First-principles data

L12 PdAu3 in Pm-3m, -1.5% uniaxial strain along [001] / DFT (PBEsol) / mean atomic volume: 16 Å^3/atom